Q: What does HSE12s give for L21 AlCo₂Mn (biaxial ε∥ = +1.6%, (001) plane)?
A: The calculated energy band gap is 0.00 eV.

Q: What does GGA-PBEsol give for Al₇As₆P [R3m, no. 160]?
A: The enthalpy of formation is -0.45 eV/atom.

Task: estimate the r2SCANh result for AlN (shear strain of +4.5% between the [11̄00] and [112̄0] directions).
Answer: calculated energy band gap 5.63 eV
Measurements on unstrained AlN (2H, P63mc) find a band gap of 6.2 eV (300 K).

Q: What does r2SCAN+D4 give for K5H4Cl [Immm]?
A: The calculated energy band gap is 4.08 eV.

Task: estimate the GFN1-xTB (tight binding) result for InGa5P5Sb [P3m1] (remark: without LO-TO splitting).
Answer: top zone-centre optical mode 365 cm-1

Task: estimate the GFN1-xTB (tight binding) result for In2Ga4AlP7 [Imm2] (+2% uniaxial strain along [100]).
Answer: volume per atom 23.3 Å3/atom

Q: What does evGW0@r2SCAN give for ordered BeHgS₀.₅Te₁.₅ [Pmm2, no. 25] (biaxial ε∥ = -3%, (001) plane)?
A: The calculated energy band gap is 0.98 eV.

Q: What does WC give for N₅Nb₃TaTi [P3m1, no. 156] (remark: doubtful: it includes the strain energy of another functional's geometry)?
A: The enthalpy of formation is -1.41 eV/atom.

Q: What does HSE give for SiSn [Imm2] (at 1 GPa)?
A: The calculated energy band gap is 0.42 eV.

Task: estimate the HSE12 result for AlCuRu [P3̄m1, no. 164].
Answer: volume per atom 12.8 Å3/atom

Task: estimate the DFT-LDA result for HfInTe₂ [R3̄m, no. 166].
Answer: D(E) averaged from about 0.2 eV below to about 0.2 eV above EF 0.588 states/eV per atom and Fermi velocity averaged over the Fermi surface 5.193 10⁵ m/s

Task: estimate the GGA-PBEsol result for O₄PRb₂Tl [I4̄2m, no. 121].
Answer: volume per atom 19.3 Å3/atom

Task: estimate the GW (G0W0@r2SCAN) result for BaScSiF [P4/nmm] (-0.75% biaxial strain in the (100) plane).
Answer: calculated direct band gap 1.737 eV

Task: estimate the r²SCAN result for ordered Ga₀.₂Al₀.₈P₀.₂As₀.₈ [Imm2, no. 44] (P = 3 GPa) (remark: without LO-TO splitting).
Answer: top zone-centre optical mode 450 cm-1

Q: What does HSE give for AgHfSi [P6̄m2, no. 187]?
A: The calculated energy band gap is 0.00 eV.

Q: What does r²SCAN give for AgLi₂PS₂Se₂ [Fmm2, no. 42]?
A: The ε(0) is 8.3.

Task: estimate the AM05 result for AsNiSc₂ [Amm2, no. 38].
Answer: volume per atom 17.2 Å3/atom

Q: What does MACE-MPA-0 (machine-learned potential) give for Ag₂AsO₈PSr₂ [Amm2, no. 38]?
A: The volume per atom is 15.3 Å3/atom.

Q: What does HSE12 give for ordered Cd₀.₆Zn₀.₄S [R3m, no. 160]?
A: The calculated direct band gap is 2.628 eV.

Task: estimate the rVV10 result for S₈Ta₂VW [Pmm2, no. 25].
Answer: frequency of the lowest Γ-point optical mode (negative values denote imaginary frequencies) 21.29 cm-1

Task: estimate the HSE03 result for hexagonal OZr.
Answer: calculated energy band gap 0.00 eV

Q: What does GGA-PBEsol give for Ag₃GaSr [I4mm, no. 107]?
A: The D(E) averaged from about 0.2 eV below to about 0.2 eV above EF is 0.467 states/eV per atom, the VRH shear modulus G is 10.06 GPa, the E_VRH is 28.71 GPa, the single-crystal elastic constant C11 is 95.86 GPa, the single-crystal elastic constant C12 is 35.56 GPa and the single-crystal elastic constant C13 is 64.17 GPa.

Q: What does PET-OMAD-S (machine-learned potential) give for V2C [R-3m] (remark: without LO-TO splitting)?
A: The top zone-centre optical mode is 786 cm-1.

Q: What does HSE give for AgAlCsF₆ [C2, no. 5] (remark: without LO-TO splitting)?
A: The top zone-centre optical mode is 617 cm-1.

Task: estimate the PET-OMAD-S (machine-learned potential) result for ordered TiPtGe₀.₅Sn₀.₅ [R3m, no. 160].
Answer: single-crystal elastic constant C44 54.86 GPa, polycrystalline Poisson's ratio ν (Hill average) 0.328, polycrystalline longitudinal sound velocity 4.728 km/s, aggregate shear-wave velocity VS 2.394 km/s and ΘD (elastic) 302.9 K

Task: estimate the PET-MAD-S 1.6+D3(BJ) (machine-learned potential) result for Cs2SiCl5I [I4mm].
Answer: VRH shear modulus G 7.74 GPa, E_VRH 19.39 GPa, single-crystal elastic constant C11 26.81 GPa, single-crystal elastic constant C12 6.43 GPa, single-crystal elastic constant C13 9.61 GPa and single-crystal elastic constant C33 15.56 GPa

Task: estimate the r2SCAN+rVV10 result for SSe₃SnW [P3m1, no. 156] (lattice fixed to that of TiWSSe₃).
Answer: average nearest-neighbor distance ⟨dNN⟩ 2.555 Å and average distance from the Sn site to its 6 nearest neighbors 2.592 Å

Q: What does GGA-PBEsol give for ordered FeAl₀.₅Ga₁.₅ [C2, no. 5] (remark: doubtful)?
A: The enthalpy of formation is -0.22 eV/atom.

Task: estimate the r2SCAN+D3(BJ) result for monoclinic Y2O3 [C2/m] (+3.38% shear strain between [100] and [010]).
Answer: average ε∞ 4.038 and directionally averaged long-wavelength refractive index 2.010
Measurements on unstrained Y2O3 (B, C2/m) find a refractive index of 1.97 (at 589 nm). Measurements on unstrained Y2O3 (Ia-3) find an electronic permittivity of 3.7 (from n squared).

Task: estimate the GGA-PBEsol result for AlIn₄NSb₄ [R3m, no. 160].
Answer: calculated energy band gap 0.00 eV

Q: What does PET-MAD-S 1.6 (machine-learned potential) give for Al₃AsSb₂ [Imm2, no. 44]?
A: The frequency of the lowest Γ-point optical mode (negative values denote imaginary frequencies) is 67.51 cm-1, the average lattice thermal conductivity at 300 K is 34.69 W/m·K and the isotopically pure lattice thermal conductivity κ_pure at 300 K, averaged over x, y and z is 35.43 W/m·K.

Q: What does GGA-PBEsol give for GeS₂ [Ibam, no. 72]?
A: The D_calc is 2.756 g/cm3, the average nearest-neighbor distance ⟨dNN⟩ is 2.234 Å, the unit-cell edge length c is 5.877 Å and the average distance from the S site to its 3 nearest neighbors is 2.612 Å.
In the lab, GeS2 (orthorhombic, Fdd2) shows a density of 2.94 g/cm³ (single crystal).